Computed values

| Crystal | Symmetry | Case | Theory | Remark | Conduction band minimum below the vacuum level [eV] |
|---|---|---|---|---|---|
| α-MgH2 | P42/mnm | (001) surface, 15.0 Å film | PBE | - | 2.03 |
| orthorhombic indium monoiodide(001) surface | Cmcm | d_slab = 14.1 Å | HSE06 | - | 3.36 |
| trigonal InGaSSe | P3m1 | sheet, 2 monolayers | PBE+D3(BJ) | doubtful | 4.99 |
| YSc₂N₃ | - | (110) film, approximately 9 Å thick, {100} in cubic notation, with aluminum replacing the outermost yttrium | PBE | - | 3.79 |
| monoclinic NaGeI₃ | P2₁/m | sheet, 1 monolayer | LDA | - | 3.47 |
| tetragonal tin tetrafluoride | I4/mmm | sheet, 3 monolayers | HSE06@PBE | - | 6.68 |
| rhombohedral SnPbSTe(112̄0) surface | R3m | d_slab = 6.6 Å | r2SCAN | - | 3.95 |
| orthorhombic WMoSe₄ | Pmma | sheet, 2 monolayers | optB88-vdW | - | 4.05 |